Computed values

wurtzite BeO in P6_3mc, #186, B interstitial defect, using elemental reference phases for the atomic chemical potentials
functional: rev-vdW-DF2 with HSE06 band edges
remark: a lower state may be missing; not checked against measurements
E_form (E_F at midgap): 8.22 eV
favoured charge state with the Fermi energy at the middle of the band gap: 1 e